DFT results

r2SCAN+rVV10 run on Zr₂InC MAX phase (112̄0), 8.3-Å-thick slab finished: work function = 3.15 eV